DFT results

| Crystal | System | Functional | Remark | Arrhenius activation energy of molecular desorption at 250 °C [eV] | Decadic logarithm of the molecular desorption rate constant in s⁻¹ at 150 °C | Decadic logarithm of the molecular desorption rate constant in s⁻¹ at 250 °C | Decadic logarithm of the molecular desorption rate constant in s⁻¹ at 350 °C | Decadic logarithm of the molecular desorption rate constant in s⁻¹ at 450 °C |
|---|---|---|---|---|---|---|---|---|
| amorphous WO3 with 4.1 OH/nm² (model of the native oxide on W) | MoOCl4 adsorbed, 1.46 nm² supercell | transition-state theory on rev-vdW-DF2//r2SCAN+rVV10 | not checked against measurements; one patch of a glass that a learned potential made | 0.68 | 8.9 | 10.5 | 11.5 | 12.2 |